Computed values

| formula | space group | system | method | remark | result |
|---|---|---|---|---|---|
| Zn4S3Te | No. 121 | - | DFT (PBEsol) | - | bulk elastic modulus 70 GPa |
| (100) Cu3Pd2Y2 surface | No. 12 | 4.4 Å thick layer | PBEsol+DMFT | - | largest long-lived d-shell local moment in the paramagnetic state 0.000 Bohr magnetons; largest instantaneous d-shell moment m_inst 0.666 Bohr magnetons; ratio of the quasiparticle effective mass to the band mass 1.004 |
| AlPd | No. 198 | arsenic on the palladium site, 1 of 16 replaced | N12 | - | density of states within about 0.4 eV of the Fermi energy 0.226 states/eV per atom |
| La4ZrTi3Si4 | I-42m | - | TPSS | doubtful: it includes the strain energy of another functional's geometry | alloy formation enthalpy from the P4/nmm parent compounds LaZrSi and LaTiSi 8.172 meV atom⁻¹ |